Computed values

- arsenopyrite iron arsenic sulfide(100) surface, 5.2 Å thin film: CHGNet 0.3.0 (machine-learned potential) surface energy γ 0.8 J m⁻²
- GeBi2Te4 (space group R-3m, rhombohedral), neutral Te vacancy defect (3-fold site), supercell of 28 atoms: rVV10 average displacement of first-nearest-neighbor atoms away from the defect site -0.179 Å, maximum change in position of a host atom 0.421 Å
- HfZr2CN2 (space group I4mm, tetragonal), substitutional Mo impurity at the Hf site, 1 in every 5 substituted: DFT-PBE substitution energy 2.9 eV
- SnSSe (space group Pm, monoclinic), two-dimensional structure, 2-layer slab: GLLB-SC harmonic mean of the directional hole effective masses 0.377 m0